Computed values

We ran PBE0-D3(BJ) on gaseous SiCl3OCH3 and found that its dipole moment (magnitude) is 1.89 D, its HOMO eigenvalue is -9.10 eV, its calculated HOMO/LUMO gap, ΔE(H-L) is 8.67 eV, its zero-point energy, E_ZPE is 127.5 kJ mol⁻¹ and its S⦵ at 298 K is 384 J/(mol K).
We ran binary-encounter-Bethe (BEB) theory on Hartree-Fock orbitals with an ωB97M-V threshold on gaseous MoCl4(NH2) (name: amidotetrachloromolybdenum) (remark: not checked against measurements; its ionization threshold is unsure; Hartree-Fock's electronic state may differ from DFT's) and found that its total cross section for ionization by electron impact at 10 eV is 0.0912 Å², its total cross section for ionization by electron impact at 12 eV is 0.404 Å², its total cross section for ionization by electron impact at 15 eV is 2.16 Å², its total cross section for ionization by electron impact at 20 eV is 6.55 Å², its total cross section for ionization by electron impact at 30 eV is 12.5 Å² and its total cross section for ionization by electron impact at 50 eV is 17.4 Å².